Simulation summary

Compound & Case & Theory & Remark & Interlayer adhesion energy per interface [meV Å⁻²] \\
\hline
4-layer WS$_{2}$ with AbA BcB CaC BcB stacking & sites lettered from the bottom, anions in capitals & rev-vdW-DF2 & not checked against measurements; this method probably binds layers somewhat too strongly & 22.51 \\